formula & system & theory & remark & result \\
\hline
an extra B atom in amorphous Ti42Si8N50 & in one cell, at the highest saddle of the easiest endless path, with nearby atoms N 1.50, N 1.52, Ti 2.13, Ti 2.13, Ti 2.27, Ti 2.34, Ti 2.47, Ti 2.65 Å away, without zero-point energy & r²SCAN & not checked against measurements; for H in metallic glasses such barriers are mostly above the measured ones; a learned potential made the glass & activation energy of permeation (per atom, from α-rhombohedral B) 2.52 eV \\
excess argon atom in a-MoN & ensemble average over cells, no zero-point contribution & RPBE on rescaled r2SCAN geometries & not checked against measurements; a saddle's energy may be too low, if the glass itself settled; leaves out a cell with no converged saddle; for H in metallic glasses such barriers are mostly above the measured ones; a learned potential made the glass & activation energy of permeation (per atom, from Ar gas) 7.89 eV \\